Simulation summary

Q: What does r2SCAN meta-GGA give for manganese cobalt germanide (MnCoGe2) [P21]?
A: The crystallographic density D_x is 8.27 g/cc, the ΔE vs. competing phases is 169 meV/atom, the atomisation energy per atom is 3.94 eV atom⁻¹ and the DOS(E_F) is 0.48 per eV per atom.

Task: estimate the r2SCAN+rVV10 result for BiIn2Te2 [R-3m].
Answer: crystallographic density D_x 6.44 g/cc, ΔE vs. competing phases 21 meV/atom, atomisation energy per atom 2.91 eV atom⁻¹ and DOS(E_F) 0.02 per eV per atom

Q: What does r2SCAN+rVV10 give for barium zinc antimonide (BaZn2Sb2) [Pnma]?
A: The crystallographic density D_x is 6.20 g/cc, the ΔE vs. competing phases is -58 meV/atom and the atomisation energy per atom is 2.90 eV atom⁻¹.

Q: What does r2SCAN meta-GGA give for AlIrPtSiU [P4/nmm]?
A: The crystallographic density D_x is 12.85 g/cc, the atomisation energy per atom is 6.32 eV atom⁻¹ and the DOS(E_F) is 0.712 per eV per atom.